Q: What does r2SCAN give for Na2TlW2Mo2O12 (P42/nnm) (substrate: Si(001))?
A: The lattice mismatch strain with Si(001) at the best simple match is 0.8 %, the strain ε of the best symmetry-retaining coincidence lattice with Si(001) is 0.8 %, the epitaxial strain on Si(001) (best simple symmetry-preserving lattice match) is 0.8 % and the smallest commensurate supercell area on Si(001) with at most 2% strain is 59 Å².